Computed values

* ordered Cs0.5Rb0.5CaH3 [No. 225], temperature: 600, bands: hse06, doping: 21: Boltzmann transport with scattering in proportion to the density of states (r2SCAN's bands fitted to HSE06's, with spin-orbit coupling) Seebeck coefficient at 600 K and an electron concentration of 10²¹ cm⁻³ with a scattering rate proportional to the density of states -32 μV/K, thermopower at 600 K for hole doping of 10²¹ cm⁻³ in the DOS scattering model 112 μV/K
* hexagonal SrNiO3, temperature: 600, bands: hse06, doping: 21: Boltzmann transport with scattering in proportion to the density of states (r2SCAN's bands fitted to HSE06's, with spin-orbit coupling) Seebeck coefficient at 600 K and an electron concentration of 10²¹ cm⁻³ with a scattering rate proportional to the density of states -129 μV/K, thermopower at 600 K for hole doping of 10²¹ cm⁻³ in the DOS scattering model 131 μV/K
* Cs4Au3Cl [No. 139]: Boltzmann transport with scattering in proportion to the density of states (r2SCAN's bands fitted to HSE06's, with spin-orbit coupling) Seebeck coefficient at 600 K and an electron concentration of 10²¹ cm⁻³ with a scattering rate proportional to the density of states 11 μV/K, thermopower at 600 K for hole doping of 10²¹ cm⁻³ in the DOS scattering model 44 μV/K
* P4Se3 [R3m], temperature: 600, bands: hse06, doping: 21: Boltzmann transport with scattering in proportion to the density of states (r2SCAN's bands fitted to HSE06's, with spin-orbit coupling) Seebeck coefficient at 600 K and an electron concentration of 10²¹ cm⁻³ with a scattering rate proportional to the density of states -9 μV/K, thermopower at 600 K for hole doping of 10²¹ cm⁻³ in the DOS scattering model 143 μV/K
* Ba2SrPbTe4 [No. 51], temperature: 600, bands: hse06, doping: 21: Boltzmann transport with scattering in proportion to the density of states (r2SCAN's bands fitted to HSE06's, with spin-orbit coupling) Seebeck coefficient at 600 K and an electron concentration of 10²¹ cm⁻³ with a scattering rate proportional to the density of states -47 μV/K, thermopower at 600 K for hole doping of 10²¹ cm⁻³ in the DOS scattering model 88 μV/K
* pyrite-type NiP2, temperature: 600, bands: hse06, doping: 21: Boltzmann transport with scattering in proportion to the density of states (r2SCAN's bands fitted to HSE06's, with spin-orbit coupling) Seebeck coefficient at 600 K and an electron concentration of 10²¹ cm⁻³ with a scattering rate proportional to the density of states -54 μV/K, thermopower at 600 K for hole doping of 10²¹ cm⁻³ in the DOS scattering model 22 μV/K
* LiCuSc2O2Se2 [No. 115], temperature: 600, bands: hse06, doping: 21: Boltzmann transport with scattering in proportion to the density of states (r2SCAN's bands fitted to HSE06's, with spin-orbit coupling) Seebeck coefficient at 600 K and an electron concentration of 10²¹ cm⁻³ with a scattering rate proportional to the density of states -120 μV/K, thermopower at 600 K for hole doping of 10²¹ cm⁻³ in the DOS scattering model 120 μV/K
* gamma-Li3N, temperature: 600, bands: hse06, doping: 21: Boltzmann transport with scattering in proportion to the density of states (r2SCAN's bands fitted to HSE06's, with spin-orbit coupling) Seebeck coefficient at 600 K and an electron concentration of 10²¹ cm⁻³ with a scattering rate proportional to the density of states -58 μV/K, thermopower at 600 K for hole doping of 10²¹ cm⁻³ in the DOS scattering model 164 μV/K
* vacancy-ordered double perovskite Cs2TeBr6 [No. 225], temperature: 600, bands: hse06, doping: 21: Boltzmann transport with scattering in proportion to the density of states (r2SCAN's bands fitted to HSE06's, with spin-orbit coupling) Seebeck coefficient at 600 K and an electron concentration of 10²¹ cm⁻³ with a scattering rate proportional to the density of states -2 μV/K, thermopower at 600 K for hole doping of 10²¹ cm⁻³ in the DOS scattering model 154 μV/K
* pyrite-type MgTe2, temperature: 600, bands: hse06, doping: 21: Boltzmann transport with scattering in proportion to the density of states (r2SCAN's bands fitted to HSE06's, with spin-orbit coupling) Seebeck coefficient at 600 K and an electron concentration of 10²¹ cm⁻³ with a scattering rate proportional to the density of states -18 μV/K, thermopower at 600 K for hole doping of 10²¹ cm⁻³ in the DOS scattering model 66 μV/K
* realgar (As4S4) [P21/c], temperature: 600, bands: hse06, doping: 21: Boltzmann transport with scattering in proportion to the density of states (r2SCAN's bands fitted to HSE06's, with spin-orbit coupling) Seebeck coefficient at 600 K and an electron concentration of 10²¹ cm⁻³ with a scattering rate proportional to the density of states -3 μV/K, thermopower at 600 K for hole doping of 10²¹ cm⁻³ in the DOS scattering model 6 μV/K
* Li3Hf3Ta2Co5Ge5 [C2], temperature: 600, bands: hse06, doping: 21: Boltzmann transport with scattering in proportion to the density of states (r2SCAN's bands fitted to HSE06's, with spin-orbit coupling) Seebeck coefficient at 600 K and an electron concentration of 10²¹ cm⁻³ with a scattering rate proportional to the density of states -101 μV/K, thermopower at 600 K for hole doping of 10²¹ cm⁻³ in the DOS scattering model 129 μV/K